## tetragonal Ca2P [No. 141]
MACE-MPA-0 (machine-learned potential) results
formation energy: -0.9 eV/atom